DFT results

With r2SCAN+rVV10, we obtain for As₄CoNi₃Sc (Pm) a mass density of 7.34 g cm⁻³, an energy above the convex hull of competing phases of 89 meV/atom and a density of states at the Fermi level of 0.50 per eV per atom.
Calculations on ZrO2(NO2) (Pmmn) with r2SCAN+rVV10 yield a mass density of 3.34 g cm⁻³, an energy above the convex hull of competing phases of 262 meV/atom and an E_coh of 5.46 eV atom⁻¹.
Calculations on Mn₃MoNbP₅ (P3m1) with r2SCAN+rVV10 yield a mass density of 5.97 g cm⁻³, an energy above the convex hull of competing phases of 33 meV/atom, an E_coh of 4.78 eV atom⁻¹ and a density of states at the Fermi level of 0.56 per eV per atom.
Calculations on CrCu₃Fe₃O₁₅Sc₅ (P31m) with r2SCAN+U+rVV10 yield a mass density of 4.60 g cm⁻³ and an energy above the convex hull of competing phases of 45 meV/atom.
Calculations on PbSi₃Tl₅ (C2/c) with r²SCAN yield a mass density of 8.95 g cm⁻³, an energy above the convex hull of competing phases of 39 meV/atom, an E_coh of 2.99 eV atom⁻¹ and a density of states at the Fermi level of 0.32 per eV per atom.
Calculations on Ga₂Ge₃N₄ (P1) with r²SCAN yield a mass density of 5.50 g cm⁻³ and an energy above the convex hull of competing phases of 62 meV/atom.
With r²SCAN, we obtain for GdAlO2 (P-3) a mass density of 7.09 g cm⁻³, an energy above the convex hull of competing phases of 90 meV/atom, an E_coh of 6.33 eV atom⁻¹ and a density of states at the Fermi level of 0.05 per eV per atom.
With r²SCAN, we obtain for N₅NbNiTi₂ (C2/m) a mass density of 5.38 g cm⁻³, an energy above the convex hull of competing phases of 93 meV/atom, an E_coh of 6.05 eV atom⁻¹ and a density of states at the Fermi level of 0.31 per eV per atom.
With r²SCAN, we obtain for Zn4CO (P1) a mass density of 5.89 g cm⁻³, an energy above the convex hull of competing phases of 86 meV/atom, an E_coh of 3.18 eV atom⁻¹ and a density of states at the Fermi level of 0.14 per eV per atom.
Calculations on aluminum antimonate (P2/c) (spin-restricted) with r2SCAN+rVV10 yield a mass density of 5.93 g cm⁻³ and an E_coh of 5.37 eV atom⁻¹.
Calculations on F₂NbSe (Imma) with r2SCAN+rVV10 yield a mass density of 4.51 g cm⁻³, an energy above the convex hull of competing phases of 71 meV/atom and an E_coh of 5.18 eV atom⁻¹.
With r²SCAN, we obtain for Cr₄LiMg₂ScSi₄ (P4/nmm) a mass density of 3.51 g cm⁻³, an energy above the convex hull of competing phases of 107 meV/atom, an E_coh of 3.69 eV atom⁻¹ and a density of states at the Fermi level of 0.43 per eV per atom.